GeSi7 (#8) (under biaxial strain of -2.4% in the (001) plane) was studied in LC-ωPBE (remark: without LO-TO splitting), where its top zone-centre optical mode equals 583 1/cm. Within HSEsol, VInCaF6 (#149) (ε_[0001] = -2.25%, uniaxial) is found to have an average volume per atom of 17.3 Å^3/atom. MgCd2Te3 (Cmc21) was studied in GGA-PBEsol, where its average volume per atom equals 33.9 Å^3/atom. When ZrO2 (monoclinic, P21/c) is measured, the highest zone-centre phonon is 757 cm⁻¹ (highest Raman-active mode, Raman spectroscopy). ZrO2 (#29) was studied in GGA-PBEsol (remark: without LO-TO splitting), where its top zone-centre optical mode equals 711 1/cm.